According to TPSS, BiSbO4 in Cmmm (+2.4% uniaxial strain along [010]) has an energy difference ΔE with respect to the unstrained lattice of 5.201 meV/atom and an applied uniaxial stress (σ > 0 for tension) of 4.766 GPa.
When unstrained MnSi (P213) is measured, the saturation moment per atom is 0.2 μB (magnetization measurement). At the PBE level, B20 manganese silicide in P2_13, #198 (+3% (111) biaxial strain, out-of-plane dimension fixed) shows a net spin moment of 0.50 Bohr magnetons per atom.
According to SCAN, ordered WGe0.25Si1.75 in Amm2, #38 (under 4 GPa) has a computed band gap E_g of 0.00 eV.
At the PET-OMAD-S (machine-learned potential) level, GaTe (gallium(II) telluride) in F-43m, #216 (remark: doubtful: it includes the strain energy of another functional's geometry) shows a total energy with respect to the P-6m2 structure of 306.4 meV/atom.
According to PBEsol, WMoGeSi3 in Cm, #8 ((001)-plane biaxial strain: +1%) has a longest Mo–neighbour distance in the first coordination sphere of 2.691 Å and an out-of-plane strain normal to (001) of -0.469 %.
According to PET-OMat-S (machine-learned potential), ordered GaP0.5As0.5 in R3m, #160 (same cell size and shape as In2PAs) has a c44 of 28.85 GPa, a Voigt-Reuss-Hill Poisson ratio ν_VRH of -0.050, a v_L (polycrystal) of 3.955 km/s, a S-wave velocity of the polycrystalline material of 2.862 km/s and a Debye characteristic temperature from elastic data of 303.1 K.
At the PBEsol level, NbBGe2 in R3m, #160 (under 5 GPa) shows a cell volume per atom of 14.5 Å³/atom.
According to PBE+D3(BJ), In8Te2Se3S3 in P3m1, #156 (-0.8% [1-100] uniaxial strain) has an energy difference ΔE with respect to the unstrained lattice of 0.327 meV/atom and an applied uniaxial stress (σ > 0 for tension) of -0.427 GPa.
According to LDA, ordered Cd0.5Hg0.5Br2 in P-4m2, #115 ((001)-plane biaxial strain: -0.75%) has an energy difference ΔE with respect to the unstrained lattice of 0.214 meV/atom and a ⟨σ_∥⟩ (tension positive) of -0.137 GPa.
At the rev-vdW-DF2 level, SnGe3Se2Te2 in Pm, #6 ((001)-plane biaxial strain: -1.5%) shows a longest Sn–neighbour distance in the first coordination sphere of 2.826 Å and an out-of-plane strain normal to (001) of 0.875 %.
At the MACE-MPA-0 (machine-learned potential) level, a 2D form of NiBr2 (nickel dibromide) shows a mean 2D Young's modulus of 41.07 N/m.
According to MACE-MPA-0+D3(BJ) (machine-learned potential), TaNbS5 in P1 has a Voigt–Reuss–Hill shear modulus of 22.86 GPa, a Hill-averaged Young's modulus of 59.87 GPa, a Voigt-Reuss-Hill Poisson ratio ν_VRH of 0.310, a v_L (polycrystal) of 4.172 km/s, a S-wave velocity of the polycrystalline material of 2.191 km/s and a Debye characteristic temperature from elastic data of 261.8 K.
According to r²SCAN, W (wolfram) in Im-3m, #229 has an electronic density of states near the Fermi level (within about 0.2 eV) of 0.392 states/eV per atom and a mean magnitude of the group velocity on the Fermi surface of 8.544 10⁵ m/s.
According to rVV10, Ge2Au2Te5 in P3m1, #156 has an electronic density of states near the Fermi level (within about 0.4 eV) of 0.547 states/eV per atom and a total energy minus that of the P-3m1 configuration in which 29% of pairs are unlike of 13.33 meV/atom.
At the PBEsol level, AuGa3 in P6_3/mmc, #194 shows a mass density of 9.390 g cm⁻³, a mean nearest-neighbour (NN) spacing of 2.784 Å, a lattice constant a of 6.210 Å, a c lattice constant of 4.301 Å and an average distance from the Au site to its 12 nearest neighbors of 2.945 Å.
At the PBEsol level, Pb2HfZrO6 in P4mm, #99 shows an effective mass of electrons of 0.32 m₀.